Computed values

Na2TlPO4 (I-42m, tetragonal), (1 0 0) slab, 14.1 Å thick film
functional: PBEsol+D3(BJ)
electron affinity χ: 3.1 eV

CuAl2AsSe2 (I-4m2, tetragonal), (1 0 0) slab, 3.9 Å thick film
functional: PBEsol+D3(BJ)
electron affinity χ: 3.7 eV

antifluorite Mg2C, (1 1 1) slab, 15.7 Å thick film
functional: HSE12s
electron affinity χ: 1.8 eV

LiZnCl3, neutral point defect V_Cl (2-fold site) in a sheet, 40 atoms per supercell
functional: DFT-HSE06
remark: doubtful
electron affinity χ: 4.7 eV

B5PAs3Sb (R3m), (11-20) surface, 6.8 Å film
functional: DFT (LDA)
electron affinity χ: 4.9 eV

Sc2S3 (Fddd, orthorhombic), (0 1 0) slab, 5.1 Å thick film
functional: vdW-DF3-opt1
electron affinity χ: 4.2 eV

Si (C2/m, monoclinic), (0 0 1) slab, 12.5 Å thick hydrogen-passivated film
functional: DFT-HSE06
electron affinity χ: 3.6 eV

Cu2Ge3O8 (C2/m), (100) surface, 9.6 Å film
functional: DFT-HSE06
remark: not the ground state
electron affinity χ: 4.6 eV

Be4CdTe5 (I-4m2), (100) surface, 4.1 Å film
functional: DFT-r2SCAN
electron affinity χ: 2.8 eV

Mg2CoBr6 (P-31m), sheet, 2 layers
functional: r2SCAN+rVV10
electron affinity χ: 5.3 eV

NaBGeO4 (I-4, tetragonal), (1 0 0) slab, 12.1 Å thick film
functional: DFT-r2SCAN
electron affinity χ: 3.9 eV

HfZr2S6 (P-31m, trigonal), 2D sheet, 3L
functional: DFT (LDA)
electron affinity χ: 5.6 eV

RbCl2F (P4/mmm, tetragonal), (1 1 0) slab, 14.0 Å thick film
functional: WC
electron affinity χ: 3.8 eV

Mo3Re2S7Te3 (Cm, monoclinic), 2D sheet, 1 monolayer
functional: HSE06+D3(BJ)
remark: doubtful: this k-mesh is coarse for a metal
electron affinity χ: 4.8 eV

Al2Te5 (C2/m, monoclinic), 2D sheet, 2L
functional: DFT (LDA)
electron affinity χ: 4.0 eV

InScO3 (P6_3/mmc, hexagonal), (11-20) slab, 6.9 Å thick film
functional: DFT-PBEsol
electron affinity χ: 3.3 eV

WMoTe4, 2D sheet
functional: DFT-HSE06
electron affinity χ: 3.7 eV

Gd2S3-type Sc2O3 (Pnma, orthorhombic), (1 0 0) slab, 11.2 Å thick film
functional: mBEEF
electron affinity χ: 3.8 eV

Ca2NbN3 (C2/c), (110) surface, 10.8 Å film
functional: DFT-PBEsol
electron affinity χ: 1.3 eV

Ge4S2SeTe (R3m), (11-20) surface, 7.8 Å film
functional: DFT-HSE06
electron affinity χ: 3.7 eV

Ca2Cu2PAs (P-6m2, hexagonal), (11-20) slab, 8.1 Å thick film
functional: BEEF-vdW
electron affinity χ: 3.5 eV

TeSe2, 2D sheet
functional: r2SCAN+rVV10
electron affinity χ: 5.2 eV

YAgS2 (P3m1, trigonal), (11-20) slab, 8.0 Å thick film
functional: vdW-DF3-opt1
electron affinity χ: 3.1 eV

Ba2TiS3Se (Immm, orthorhombic), (0 1 0) slab, 12.2 Å thick film
functional: DFT-r2SCAN
electron affinity χ: 4.2 eV